Within DFT (PBEsol), a neutral interstitial O atom in PtCu8 in I4/mmm, #139 (27-atom supercell, elemental reference states) is found to have a formation energy of 0.31 eV.
Within PET-OMAD-S+D3(BJ) (machine-learned potential), CsRbPbCd2Se4 in Cm, #8 is found to have a bulk modulus of 30 GPa.
Cu2Al2S3Te in C2, #5 was studied in r2SCAN meta-GGA, where its elastic Debye temperature equals 351.8 K.
A neutral interstitial H atom in Nb5B2As in Fmmm, #69 (32-atom simulation cell) was studied in r2SCAN meta-GGA, where its largest shift of a host atom equals 0.023 Å.
In2HfSiO7 in Cm was studied in HSE06 hybrid DFT, where its calculated widest gap near the Fermi level equals 4.458 eV and its calculated gap between filled and empty levels equals 4.458 eV.
MnBeTe2 in Cm was studied in HSE06 hybrid DFT (remark: not the ground state), where its bulk modulus equals 49 GPa.
Zn incorporated on the In sublattice in a sheet of InCl3 (substitution level 1/8) was studied in DFT (PBEsol), where its work function equals 7.96 eV.
Within MS-B86bl, the (010) surface of TiW3 in Immm (6.6 Å film) is found to have a density of states within about 0.2 eV of the Fermi level of 1.099 states/eV per atom.
Ga substituting for In in BiInO3 in R3c (1 in 8) was studied in r2SCAN meta-GGA, where its lattice constant a equals 5.824 Å, its lattice constant c equals 14.54 Å, its mean distance from the doped site to its 6 nearest neighbours equals 2.050 Å and its change in volume per atom equals -1.784 %.
Br substituting for Te (site 3 of 3) in Ag3VTe4 in Pmn21 (1 in 16) was studied in DFT (PBEsol), where its substitution energy equals -0.87 eV.
Mg7Pt2Au2 in Imm2, #44 was studied in PET-MAD-S 1.6 (machine-learned potential), where its bulk modulus equals 72 GPa.
Within r2SCAN meta-GGA, the (010) surface plane of RaAg2SnS4 in I222, #23 (film thickness 7.2 Å) is found to have a surface energy of 0.28 J/m2.
TaMo3Se6Te2 in P-6m2, #187 was studied in r²SCAN-L (remark: doubtful: the cell's symmetry or starting geometry may have kept it from a lower structure), where its density of states within about 0.4 eV of the Fermi level equals 0.270 states/eV per atom.
Within r2SCAN meta-GGA, the (100) surface plane of YNi2Sb2 in P4/nmm, #129 (film thickness 4.4 Å) is found to have a surface energy of 0.66 J/m2.
Si incorporated on the Al sublattice in Ta2NiAl3 in R-3m, #166 (substitution level 1/12) was studied in optB88-vdW (remark: doubtful: it includes the strain energy of another functional's geometry), where its substitution energy equals -0.18 eV.
Within r2SCAN meta-GGA, the (110) surface plane of TaO2 in I41/a, #88 (film thickness 6.8 Å) is found to have an electron affinity of 3.70 eV.